Simulation summary

Formula & System & Method & Remark & Height above the adsorbate-free surface's top heavy atom [Å] \\
\hline
SiO2 (amorphous, Si-CH3 coverage 4.1 nm⁻²) & Cl atom (bonded to Zr; Cl-Zr 2.34 Å; one of 2 alike) of intact adsorbed ZrCl4, areal coverage of 0.69 per square nanometer & r2SCAN+rVV10 & one small patch, and a learned potential made the glass; at best metastable, as a reacted form is lower & 2.0 \\
clean (001) face of TiSi2 in the C54 structure & F atom (bonded to C; F-C 1.34 Å; one of 2 alike) of intact adsorbed hexafluoroacetylacetone (enol), areal coverage of 0.64 per square nanometer & r2SCAN+rVV10 & the thin slab distorts; the surface is metastable, as it has a lower form & 4.0 \\